Computed values

Within r2SCAN, Zr5O8Se2 (I-4m2) is found to have a calculated VBM–CBM gap of 1.72 eV.